{"compound": "pilsenite (Bi4Te3)", "system": "(10-14) surface plane, top layer Te, then Bi", "method": "r²SCAN+rVV10", "workfunction [eV]": 4.49}